Computed values

## FePt₂Ni (Pmmm)
PET-OMat-S (machine-learned potential) results
heat of formation: -0.20 eV atom⁻¹

## GeBiSbS4, sheet, two layers, parallel, S over S
rev-vdW-DF2 results
bilayer binding energy: 0.201 J m-2

## germanium diselenide, nanosheet
r2SCAN+D3(BJ) results
heat of formation: -0.11 eV atom⁻¹

## BiSbSe2Te, sheet, two layers, parallel, Se over Bi
PBEsol+D3(BJ) results
E_vac − E_VBM: 5.15 eV

## HfTiPd₂Cd₂Zn₂ (Pmm2), 1 + 1 superlattice
rSCAN results
calculated band gap: 0.00 eV

## molybdenum diselenide, nanosheet, two layers, turned 180°, Se over Mo
r2SCAN results
electron affinity: 4.02 eV

## Zn₄TeSeS₂ (Cm), 1 + 1 superlattice
LDA results
volume per atom: 21.5 Å³ per atom

## ZrTaSi₂ (Pmn2₁)
PET-MAD-S 1.6 (machine-learned potential) results
G_VRH: 100.2 GPa
aggregate Young's modulus Y (VRH): 250.2 GPa
frequency of the highest optical mode at Γ in the computed cell: 441.2 1/cm

## InSbSeTe₂, nanosheet, two layers, parallel, Te over In
MACE-MPA-0+D3(BJ) (machine-learned potential) results
bilayer binding energy: 0.413 J m-2

## WSTe (P63mc)
PBE+D3(BJ) results
ε∞ (isotropic average): 14.83
zero-frequency electronic refractive index (directional average): 3.851

## CdAg (P-3m1), 2 + 2 superlattice
LDA results
remark: doubtful
near-Fermi-level density of states (DOS, window half-width ≈ 0.4 eV): 0.289 states/eV per atom

## BiSbSeTe2, sheet, two layers, parallel, Te over Te
optB86b-vdW results
calculated band gap: 0.55 eV